Computed values

Calculations on electrons in the conduction band of orthorhombic germanium disulfide with r2SCAN+SOC yield a Seebeck coefficient at 900 K (doping 1e+18 per cm³) of -741 μV/K, a Seebeck coefficient at 900 K (doping 1e+19 per cm³) of -542 μV/K, a Seebeck coefficient at 900 K (doping 1e+20 per cm³) of -345 μV/K and a Seebeck coefficient at 900 K (doping 1e+21 per cm³) of -153 μV/K.

Calculations on electrons in the conduction band of CsNdO₂ (space group P6₃/mmc) with HSE06 hybrid DFT yield a Seebeck coefficient at 900 K (doping 1e+18 per cm³) of -661 μV/K, a Seebeck coefficient at 900 K (doping 1e+19 per cm³) of -463 μV/K, a Seebeck coefficient at 900 K (doping 1e+20 per cm³) of -269 μV/K and a Seebeck coefficient at 900 K (doping 1e+21 per cm³) of -100 μV/K.

Calculations on electrons in the conduction band of SrLaAgSeS₂ (space group Cmcm) with HSE06+SOC yield a Seebeck coefficient at 900 K (doping 1e+18 per cm³) of -639 μV/K, a Seebeck coefficient at 900 K (doping 1e+19 per cm³) of -441 μV/K, a Seebeck coefficient at 900 K (doping 1e+20 per cm³) of -248 μV/K and a Seebeck coefficient at 900 K (doping 1e+21 per cm³) of -88 μV/K.

With HSE06+SOC, we obtain for positive charge carriers (holes) in ordered In₂.₅Ga₀.₅F₄ (space group I4̄) a Seebeck coefficient at 900 K (doping 1e+18 per cm³) of 846 μV/K, a Seebeck coefficient at 900 K (doping 1e+19 per cm³) of 647 μV/K, a Seebeck coefficient at 900 K (doping 1e+20 per cm³) of 449 μV/K and a Seebeck coefficient at 900 K (doping 1e+21 per cm³) of 250 μV/K.

With r2SCAN+SOC, we obtain for electrons in the conduction band of tetragonal scheelite lutetium niobate a Seebeck coefficient at 900 K (doping 1e+18 per cm³) of -845 μV/K, a Seebeck coefficient at 900 K (doping 1e+19 per cm³) of -646 μV/K, a Seebeck coefficient at 900 K (doping 1e+20 per cm³) of -448 μV/K and a Seebeck coefficient at 900 K (doping 1e+21 per cm³) of -249 μV/K.

With HSE06+SOC, we obtain for holes in Cu2SiSe3 (space group Cmc21) a Seebeck coefficient at 900 K (doping 1e+18 per cm³) of 724 μV/K, a Seebeck coefficient at 900 K (doping 1e+19 per cm³) of 525 μV/K, a Seebeck coefficient at 900 K (doping 1e+20 per cm³) of 330 μV/K and a Seebeck coefficient at 900 K (doping 1e+21 per cm³) of 152 μV/K.

With r2SCAN+SOC, we obtain for holes in 2H-AgGaO2 (space group P63/mmc) (remark: The undoped crystal's own electrons and holes change the coefficient by 10 μV/K or more up to 10¹⁸ per cm³ at 900 K, and the second set's often at heavier doping and lower temperature too. Those values hang on the gap, and on giving electrons and holes the same relaxation time. r2SCAN usually makes a gap too narrow. HSE06 gives these bands a gap of 2.05 eV) a Seebeck coefficient at 900 K (doping 1e+18 per cm³) of 634 μV/K, a Seebeck coefficient at 900 K (doping 1e+19 per cm³) of 655 μV/K, a Seebeck coefficient at 900 K (doping 1e+20 per cm³) of 459 μV/K and a Seebeck coefficient at 900 K (doping 1e+21 per cm³) of 260 μV/K.

With r2SCAN+SOC, we obtain for electrons in ScPtP (space group Pnma) (remark: The undoped crystal's own electrons and holes change the coefficient by 10 μV/K or more up to 10²⁰ per cm³ at 300 K, up to 10²⁰ at 600 K and up to 10²¹ at 900 K, and the second set's often at heavier doping and lower temperature too. Those values hang on the overlap, and on giving electrons and holes the same relaxation time. r2SCAN can close a real gap. HSE06 gives these bands no gap) a Seebeck coefficient at 900 K (doping 1e+18 per cm³) of -15 μV/K, a Seebeck coefficient at 900 K (doping 1e+19 per cm³) of -16 μV/K, a Seebeck coefficient at 900 K (doping 1e+20 per cm³) of -27 μV/K and a Seebeck coefficient at 900 K (doping 1e+21 per cm³) of -70 μV/K.

Calculations on electrons in the conduction band of W₃MoSe₆S₂ (space group P3m1) with HSE06+SOC yield a Seebeck coefficient at 900 K (doping 1e+18 per cm³) of -381 μV/K, a Seebeck coefficient at 900 K (doping 1e+19 per cm³) of -329 μV/K and a Seebeck coefficient at 900 K (doping 1e+20 per cm³) of -140 μV/K.

With HSE06+SOC, we obtain for positive charge carriers (holes) in Ba₃AsN (space group C2/m) a Seebeck coefficient at 900 K (doping 1e+18 per cm³) of 576 μV/K, a Seebeck coefficient at 900 K (doping 1e+19 per cm³) of 382 μV/K, a Seebeck coefficient at 900 K (doping 1e+20 per cm³) of 216 μV/K and a Seebeck coefficient at 900 K (doping 1e+21 per cm³) of 125 μV/K.

Calculations on positive charge carriers (holes) in ZnBeS₂ (space group P4̄m2) with r2SCAN+SOC yield a Seebeck coefficient at 900 K (doping 1e+18 per cm³) of 705 μV/K, a Seebeck coefficient at 900 K (doping 1e+19 per cm³) of 508 μV/K, a Seebeck coefficient at 900 K (doping 1e+20 per cm³) of 314 μV/K and a Seebeck coefficient at 900 K (doping 1e+21 per cm³) of 152 μV/K.

With r2SCAN+SOC, we obtain for positive charge carriers (holes) in antimony phosphate (space group P2₁/m) a Seebeck coefficient at 900 K (doping 1e+18 per cm³) of 738 μV/K, a Seebeck coefficient at 900 K (doping 1e+19 per cm³) of 540 μV/K, a Seebeck coefficient at 900 K (doping 1e+20 per cm³) of 344 μV/K and a Seebeck coefficient at 900 K (doping 1e+21 per cm³) of 170 μV/K.

With r2SCAN+SOC, we obtain for holes in C2H3CuN4 (space group P21/c) a Seebeck coefficient at 900 K (doping 1e+18 per cm³) of 786 μV/K, a Seebeck coefficient at 900 K (doping 1e+19 per cm³) of 588 μV/K, a Seebeck coefficient at 900 K (doping 1e+20 per cm³) of 389 μV/K and a Seebeck coefficient at 900 K (doping 1e+21 per cm³) of 188 μV/K.

With r2SCAN+SOC, we obtain for positive charge carriers (holes) in ordered In₁.₅Ga₀.₅F₃ (space group Fmmm) (remark: The undoped crystal's own electrons and holes change the coefficient by 10 μV/K or more up to 10¹⁸ per cm³ at 900 K, and the second set's often at heavier doping and lower temperature too. Those values hang on the gap, and on giving electrons and holes the same relaxation time. r2SCAN usually makes a gap too narrow. HSE06 gives these bands a gap of 1.83 eV) a Seebeck coefficient at 900 K (doping 1e+18 per cm³) of 691 μV/K, a Seebeck coefficient at 900 K (doping 1e+19 per cm³) of 505 μV/K, a Seebeck coefficient at 900 K (doping 1e+20 per cm³) of 309 μV/K and a Seebeck coefficient at 900 K (doping 1e+21 per cm³) of 134 μV/K.

Calculations on positive charge carriers (holes) in β-magnesium orthosilicate with r2SCAN+SOC yield a Seebeck coefficient at 900 K (doping 1e+18 per cm³) of 767 μV/K, a Seebeck coefficient at 900 K (doping 1e+19 per cm³) of 569 μV/K, a Seebeck coefficient at 900 K (doping 1e+20 per cm³) of 370 μV/K and a Seebeck coefficient at 900 K (doping 1e+21 per cm³) of 170 μV/K.

Calculations on positive charge carriers (holes) in Sb₃SeS₃ (space group P1̄) with r2SCAN+SOC (remark: The undoped crystal's own electrons and holes change the coefficient by 10 μV/K or more up to 10²¹ per cm³ at 300 K, up to 10²¹ at 600 K and up to 10²¹ at 900 K, and the second set's often at heavier doping and lower temperature too. Those values, of which some even have their sign reversed, hang on the overlap, and on giving electrons and holes the same relaxation time. r2SCAN can close a real gap. HSE06 gives these bands no gap) yield a Seebeck coefficient at 900 K (doping 1e+18 per cm³) of -5 μV/K, a Seebeck coefficient at 900 K (doping 1e+19 per cm³) of -5 μV/K, a Seebeck coefficient at 900 K (doping 1e+20 per cm³) of -6 μV/K and a Seebeck coefficient at 900 K (doping 1e+21 per cm³) of -15 μV/K.

With HSE06 hybrid DFT, we obtain for positive charge carriers (holes) in DyNiBi (space group F4̄3m) a Seebeck coefficient at 900 K (doping 1e+18 per cm³) of 44 μV/K, a Seebeck coefficient at 900 K (doping 1e+19 per cm³) of 102 μV/K, a Seebeck coefficient at 900 K (doping 1e+20 per cm³) of 177 μV/K and a Seebeck coefficient at 900 K (doping 1e+21 per cm³) of 64 μV/K.

With HSE06+SOC, we obtain for electrons in the conduction band of copper indium telluride (space group I4̄2d) a Seebeck coefficient at 900 K (doping 1e+18 per cm³) of -384 μV/K, a Seebeck coefficient at 900 K (doping 1e+19 per cm³) of -226 μV/K and a Seebeck coefficient at 900 K (doping 1e+20 per cm³) of -162 μV/K.

Calculations on electrons in Sr2PdF6 (space group Cmce) with HSE06+SOC (remark: The electrons are so heavy that they may hop rather than move in bands, which the calculation assumes) yield a Seebeck coefficient at 900 K (doping 1e+18 per cm³) of -828 μV/K, a Seebeck coefficient at 900 K (doping 1e+19 per cm³) of -629 μV/K, a Seebeck coefficient at 900 K (doping 1e+20 per cm³) of -430 μV/K and a Seebeck coefficient at 900 K (doping 1e+21 per cm³) of -226 μV/K.

Calculations on positive charge carriers (holes) in MgSnSb₂ (space group I4̄2d) with r2SCAN+SOC (remark: The undoped crystal's own electrons and holes change the coefficient by 10 μV/K or more up to 10¹⁹ per cm³ at 900 K, and the second set's often at heavier doping and lower temperature too. Those values hang on the gap, and on giving electrons and holes the same relaxation time. r2SCAN usually makes a gap too narrow. HSE06 gives these bands a gap of 0.85 eV) yield a Seebeck coefficient at 900 K (doping 1e+18 per cm³) of 176 μV/K, a Seebeck coefficient at 900 K (doping 1e+19 per cm³) of 386 μV/K, a Seebeck coefficient at 900 K (doping 1e+20 per cm³) of 214 μV/K and a Seebeck coefficient at 900 K (doping 1e+21 per cm³) of 85 μV/K.

With HSE06+SOC, we obtain for electrons in the conduction band of ordered Mg₀.₂₅Cd₀.₇₅Se (space group P4̄3m) a Seebeck coefficient at 900 K (doping 1e+18 per cm³) of -394 μV/K, a Seebeck coefficient at 900 K (doping 1e+19 per cm³) of -205 μV/K and a Seebeck coefficient at 900 K (doping 1e+20 per cm³) of -71 μV/K.

Calculations on positive charge carriers (holes) in InAlO₃ (space group R3̄) with r2SCAN+SOC yield a Seebeck coefficient at 900 K (doping 1e+18 per cm³) of 891 μV/K, a Seebeck coefficient at 900 K (doping 1e+19 per cm³) of 693 μV/K, a Seebeck coefficient at 900 K (doping 1e+20 per cm³) of 495 μV/K and a Seebeck coefficient at 900 K (doping 1e+21 per cm³) of 298 μV/K.

With HSE06+SOC, we obtain for holes in C6H12Li2O12S2 (space group P-1) (remark: The holes are so heavy that they may hop rather than move in bands, which the calculation assumes) a Seebeck coefficient at 900 K (doping 1e+18 per cm³) of 760 μV/K, a Seebeck coefficient at 900 K (doping 1e+19 per cm³) of 561 μV/K, a Seebeck coefficient at 900 K (doping 1e+20 per cm³) of 362 μV/K and a Seebeck coefficient at 900 K (doping 1e+21 per cm³) of 151 μV/K.

With r2SCAN+SOC, we obtain for positive charge carriers (holes) in rubidium difluorophosphate (space group Pnma) (remark: The holes are so heavy that they may hop rather than move in bands, which the calculation assumes) a Seebeck coefficient at 900 K (doping 1e+18 per cm³) of 829 μV/K, a Seebeck coefficient at 900 K (doping 1e+19 per cm³) of 630 μV/K, a Seebeck coefficient at 900 K (doping 1e+20 per cm³) of 432 μV/K and a Seebeck coefficient at 900 K (doping 1e+21 per cm³) of 230 μV/K.

With r2SCAN+SOC, we obtain for positive charge carriers (holes) in As₅Te₇I (space group Cm) (remark: The undoped crystal's own electrons and holes change the coefficient by 10 μV/K or more up to 10¹⁹ per cm³ at 600 K and up to 10²⁰ at 900 K, and the second set's often at heavier doping and lower temperature too. Those values, of which some even have their sign reversed, hang on the gap, and on giving electrons and holes the same relaxation time. r2SCAN usually makes a gap too narrow. HSE06 gives these bands a gap of 0.57 eV) a Seebeck coefficient at 900 K (doping 1e+18 per cm³) of -155 μV/K, a Seebeck coefficient at 900 K (doping 1e+19 per cm³) of -97 μV/K, a Seebeck coefficient at 900 K (doping 1e+20 per cm³) of 208 μV/K and a Seebeck coefficient at 900 K (doping 1e+21 per cm³) of 101 μV/K.

Calculations on positive charge carriers (holes) in BaGaTaO₅ (space group C2/c) with HSE06+SOC yield a Seebeck coefficient at 900 K (doping 1e+18 per cm³) of 827 μV/K, a Seebeck coefficient at 900 K (doping 1e+19 per cm³) of 629 μV/K, a Seebeck coefficient at 900 K (doping 1e+20 per cm³) of 431 μV/K and a Seebeck coefficient at 900 K (doping 1e+21 per cm³) of 236 μV/K.

Calculations on positive charge carriers (holes) in MgB₂C₂ (space group Cmce) with HSE06+SOC yield a Seebeck coefficient at 900 K (doping 1e+18 per cm³) of 755 μV/K, a Seebeck coefficient at 900 K (doping 1e+19 per cm³) of 557 μV/K, a Seebeck coefficient at 900 K (doping 1e+20 per cm³) of 359 μV/K and a Seebeck coefficient at 900 K (doping 1e+21 per cm³) of 166 μV/K.

Calculations on electrons in the conduction band of ZnMoTeO₆ (space group P2₁2₁2) with HSE06+SOC yield a Seebeck coefficient at 900 K (doping 1e+18 per cm³) of -777 μV/K, a Seebeck coefficient at 900 K (doping 1e+19 per cm³) of -578 μV/K, a Seebeck coefficient at 900 K (doping 1e+20 per cm³) of -381 μV/K and a Seebeck coefficient at 900 K (doping 1e+21 per cm³) of -188 μV/K.

With HSE06+SOC, we obtain for positive charge carriers (holes) in Tl₃BiCl₆ (space group P4₂/m) a Seebeck coefficient at 900 K (doping 1e+18 per cm³) of 691 μV/K, a Seebeck coefficient at 900 K (doping 1e+19 per cm³) of 493 μV/K, a Seebeck coefficient at 900 K (doping 1e+20 per cm³) of 298 μV/K and a Seebeck coefficient at 900 K (doping 1e+21 per cm³) of 116 μV/K.

Calculations on electrons in the conduction band of BaAg₂SiSe₄ (space group I4̄2m) with HSE06+SOC yield a Seebeck coefficient at 900 K (doping 1e+18 per cm³) of -428 μV/K, a Seebeck coefficient at 900 K (doping 1e+19 per cm³) of -237 μV/K and a Seebeck coefficient at 900 K (doping 1e+20 per cm³) of -88 μV/K.

Calculations on electrons in the conduction band of Ca₂VO₃(AsO₄) (space group Cm) with HSE06+SOC (remark: The electrons are so heavy that they may hop rather than move in bands, which the calculation assumes) yield a Seebeck coefficient at 900 K (doping 1e+18 per cm³) of -864 μV/K, a Seebeck coefficient at 900 K (doping 1e+19 per cm³) of -666 μV/K, a Seebeck coefficient at 900 K (doping 1e+20 per cm³) of -467 μV/K and a Seebeck coefficient at 900 K (doping 1e+21 per cm³) of -267 μV/K.

With HSE06 hybrid DFT, we obtain for electrons in KSmTe2 (space group R-3m) a Seebeck coefficient at 900 K (doping 1e+18 per cm³) of -672 μV/K, a Seebeck coefficient at 900 K (doping 1e+19 per cm³) of -474 μV/K, a Seebeck coefficient at 900 K (doping 1e+20 per cm³) of -279 μV/K and a Seebeck coefficient at 900 K (doping 1e+21 per cm³) of -113 μV/K.